Simulation summary

## Ca3YCrO6 in R-3c
PBE+U results
lattice constant a: 9.405 Å
lattice parameter c: 11.16 Å